DFT results

Ra2SmTaO6 in Fm-3m, cubic was studied in r2SCAN, of the electrons alone, at long wavelengths, where its refraction index equals 2.084 and its linear birefringence equals 0.000.
LiHg2ScO4 in C2/m, monoclinic was studied in HSE06, where its theoretical smallest valence-to-conduction band separation at the same k-point equals 3.83 eV.
Ruddlesden-Popper Sr2TiO4 in I4/mmm was studied in r2SCAN+rVV10, where its energy separation to the next band at the valence band maximum equals 0.22 eV, its smallest vertical gap to the next band up among states near the conduction band edge equals 0.75 eV and its minimum VB1–VB2 splitting over states near the VBM equals 0.12 eV.
Ti4Tc in Cmcm was studied in isotropic Eliashberg theory in r2SCAN, where its r2SCAN-based critical temperature within the isotropic Migdal–Eliashberg formalism equals 4.4 K.